beta-Ga2O3 in C2/m, H on O's site, threefold (two tetrahedral Ga neighbors) O site, charge +1, no free-carrier scattering, 1e20 defects/cm³, averaged over directions by HSE06 (partly with r²SCAN force constants) + T-matrix and Boltzmann transport (remark: the same calculation in r2SCAN missed its lab check on dopants that give free carriers) → lattice thermal conductivity at 300 K with defect scattering from the mass difference only 16.1 W/(m·K)
gas-phase dissociative ionization e⁻ + BBr3(PMe3) → BBr2(PMe3) + Br⁺ + 2 e⁻ by B2GP-PLYP-D3(BJ)//ωB97X-D3(BJ) (remark: not checked against measurements) → thermodynamic threshold energy at 0 K 15.59 eV